{"formula": "a-Si3N4 (4.3 NH2/nm², 4.3 NH/nm²) vs. a-SiO2 (4.1 OH/nm²)", "case": "initial uptake of tricarbonyl(trimethylenemethane)ruthenium after the inhibitor (dimethylamino)trimethylsilane (100 Pa; a full layer wherever it stays), under 10 Pa of precursor", "xc": "transition-state theory on HSE06-D3(BJ)//r2SCAN+rVV10 (no better than guessing on published processes)", "remark": "r2SCAN+rVV10 missed its lab check on sticking probabilities; first steps on ideal surfaces, not a film's selectivity; one patch of a glass that a learned potential made; the limits are for a further step that takes 1 s or no time; the reference surface relaxed to a lower form; the slab has a lower form; this approach missed its lab check on selectivity; uptake on SiO2 is rough", "lower-bound estimate of the decadic logarithm of the uptake-rate ratio of Si3N4 to SiO2 at 150 °C": 23.1, "lower-bound estimate of the decadic logarithm of the uptake-rate ratio of Si3N4 to SiO2 at 250 °C": 17.1, "upper limit of lg(R_Si3N4/R_SiO2) at T = 150 °C": 30.4, "upper limit of lg(R_Si3N4/R_SiO2) at T = 250 °C": 25.5}